{"compound": "cubic TaRhCoZn", "space_group": "F-43m, no. 216", "system": "neutral Ta on the Co site, 32-atom supercell, referenced to the pure elements", "method": "r²SCAN", "remark": "doubtful", "formation energy [eV]": 1.21}
{"compound": "rhombohedral SrBiO3", "space_group": "R-3, no. 148", "method": "PBEsol+D3", "elastic constant C44 [GPa]": 33.51, "Poisson's ratio (Hill average)": 0.327, "longitudinal speed of sound in a polycrystal [km/s]": 4.598, "transverse speed of sound in a polycrystal [km/s]": 2.332, "elastic Debye temperature [K]": 309.4}
{"compound": "PtAu3", "space_group": "Pmmm", "system": "(110) surface, 4.6 Å film", "method": "HSE06", "remark": "doubtful", "work function [eV]": 5.58}
{"compound": "rhombohedral GaBPAs", "space_group": "R3m, no. 160", "system": "neutral vacancy on the P sublattice, (0001) biaxial strain ε = -1.2% (indexed on the ordered crystal's axes), 28 atoms per cell", "method": "LDA", "net spin moment of the cell [μB]": 0.917, "largest spin moment on one atom [μB]": 0.096}
{"compound": "trigonal Ta5NbC3", "space_group": "P3m1, no. 156", "system": "substitutional W impurity at the Ta site (site 4 of 5), on 1 of 20 sublattice sites", "method": "mBEEF", "density of states within about 0.4 eV of the Fermi level [states/eV per atom]": 0.295}
{"compound": "orthorhombic BaAu3Tl3", "space_group": "Pmmn, no. 59", "method": "TM", "remark": "doubtful: it includes the strain energy of another functional's geometry", "formation energy [eV per atom]": -0.25}
{"compound": "rhombohedral Be6NiZn", "space_group": "R-3m, no. 166", "method": "HSE06", "remark": "doubtful: it includes the strain energy of another functional's geometry", "formation energy [eV per atom]": -0.06}
{"compound": "orthorhombic TiNbNi", "space_group": "Ima2, no. 46", "system": "neutral vacancy on the Nb sublattice, 24-atom supercell, referenced to the pure elements", "method": "PBEsol", "formation energy [eV]": 2.60}
{"compound": "hexagonal Sc3RhAl3Si2", "space_group": "P-62m, no. 189", "system": "(10-10) face, film thickness 11.4 Å", "method": "PBEsol", "surface energy [J/m²]": 1.67}
{"compound": "Hf3Sn2S7Se3", "space_group": "P3m1", "system": "As substituting for Se (site 3 of 3), 1 in 9", "method": "r2SCAN+rVV10", "remark": "doubtful: the moment doesn't fit the electron count, so bands are partly filled on this k-mesh", "calculated gap between filled and empty levels [eV]": 0.000}
{"compound": "trigonal Zr2PtS6", "space_group": "P-3m1, no. 164", "system": "neutral Pt on the Zr site, 36 atoms/cell", "method": "PBEsol0", "calculated widest gap near the Fermi level [eV]": 1.827, "calculated gap between filled and empty levels [eV]": 1.827}
{"compound": "rhombohedral SrMgNiGa", "space_group": "R3m, no. 160", "system": "substitutional La impurity at the Sr site, on 1 of 8 sublattice sites", "method": "r²SCAN", "substitution energy [eV]": -0.17}